Computed values

[Ru(NH3)5(OH)]+ in aqueous media, oct., spin mult. 1; ωB97M-V/SMD//B3LYP-D4 with 12 explicit outer waters; summed IAO partial charge of the outer waters -0.16 e
pristine ruthenium (0001) substrate, N atom (bonded to N, and to 3 Ru of the surface) of intact adsorbed N2O, surface concentration Γ = 0.99 nm⁻²; r2SCAN+rVV10 (remark: at best metastable, as a reacted form is lower); length of the N–N bond 1.36 angstrom; length of the shortest bond from nitrogen to surface ruthenium 1.99 angstrom; d_max(N–Ru_surf) 2.09 angstrom; height relative to the topmost heavy atom of the surface before adsorption 1.3 angstrom
hydrogen interstitial defect in amorphous In-Ga-Zn oxide of metal composition In:Ga:Zn = 1:3:6, sample #3, 154 atoms; DD-PBE0 + transition-state theory with r2SCAN prefactors (remark: a learned potential made the glass; the activation energy is too high, to judge by measurements); common logarithm of the defect's diffusion coefficient in cm² s⁻¹, charge state +1, 100 °C -17.8; common logarithm of the defect's diffusion coefficient in cm² s⁻¹, charge state +1, 200 °C -14.5; common logarithm of the defect's diffusion coefficient in cm² s⁻¹, charge state +1, 300 °C -12.3; common logarithm of the defect's diffusion coefficient in cm² s⁻¹, charge state +1, 400 °C -10.7
(10-10) slab in vacuum with 6 cation layers cleaved from bulk wurtzite GaN (space group P6_3mc), biaxially strained by -2%, no adsorbates; r2SCAN+rVV10 (remark: this method missed its lab check); relative change in interlayer spacing from the bulk value for cation layers 1 and 2 (layer 1 at the surface, mean of the two faces) -2.4 %; relative change in interlayer spacing from the bulk value for cation layers 2 and 3 (layer 1 at the surface, mean of the two faces) -0.5 %; relative change in interlayer spacing from the bulk value for cation layers 3 and 4 (layer 1 at the surface, mean of the two faces) -0.3 %